formula & case & functional & remark & result \\
\hline
bare (0001)-oriented β-Si$_{3}$N$_{4}$ surface & surface N atom (bonded to 2 Si, and to Ti of the adsorbate; 0.3 Å below the adsorbate-free surface's top heavy atom; N-Si 1.68 to 1.72 Å, N-adsorbate Ti 2.34 Å) beside reacted Ti(NMe2)4 (split into C6H18N3Ti (on N and Si) and C2H6N (on Si)), surface coverage 0.67 nm⁻² & r2SCAN ΔSCF on r2SCAN+rVV10 geometries & its lab check passed, but had no case like this; the surface is metastable, as it has a lower form; other products may be lower & E$_{B}$(N 1s) (adsorbate-free surface E$_{vac}$ = 0, calibrated to one experimental line) 401.72 eV; ΔE$_{B}$(N 1s) relative to the substrate line -0.92 eV; initial-state contribution to the substrate-referenced nitrogen 1s binding-energy shift -0.49 eV; N 1s core-level shift from the substrate line (final-state part only) -0.43 eV \\
(10$\bar{1}$0) surface of AlN with one NH$_{2}$ group bound to each outermost aluminum atom and one hydrogen atom to each outermost nitrogen atom & surface N atom (bonded to 2 H and Al, and to Al of the adsorbate; donating 2 H bonds to N; level with the adsorbate-free surface's top heavy atom) beside the adsorbed product of the step N-AlEt2* + N2H4 → N-AlEt(NHNH2)* + C2H6 (earlier: AlEt3 monomer binds at N-H and loses Et as C2H6), surface coverage 1.08 nm⁻² & r2SCAN ΔSCF on r2SCAN+rVV10 geometries & its lab check passed, but had no case like this; the product may have lower forms & E$_{B}$(N 1s) (adsorbate-free surface E$_{vac}$ = 0, calibrated to one experimental line) 402.70 eV; ΔE$_{B}$(N 1s) relative to the substrate line 1.83 eV; initial-state contribution to the substrate-referenced nitrogen 1s binding-energy shift 0.79 eV; N 1s core-level shift from the substrate line (final-state part only) 1.04 eV \\
clean monoclinic HfO$_{2}$($\bar{1}$11) surface & N atom (bonded to H, N and C) of intact adsorbed benzotriazole, surface coverage 0.76 nm⁻² & HSE06 ΔSCF on r2SCAN+rVV10 geometries & its lab check passed, but had no case like this; at best metastable, as a reacted form is lower & E$_{B}$(N 1s) (adsorbate-free surface E$_{vac}$ = 0, calibrated to one experimental line) 407.81 eV \\